According to r²SCAN, a (01-15) slab of LiBaSnTaO6 (#146) (remark: may be polar) has a surface energy of 1.32 J/m².